Formula & Symmetry & Case & Method & Result \\
\hline
β-gallium oxide & C2/m, #12 & pair made of silicon incorporated on the gallium sublattice and calcium incorporated on the gallium sublattice & PBE0 & (+/0) donor level above the valence band 0.88 eV \\
Ag2CdSiSeS3 & Cm & (110) surface, ending in half a plane of Se over Cd, from the bulk band edges & DFT-r2SCAN & ionisation energy 5.5 eV \\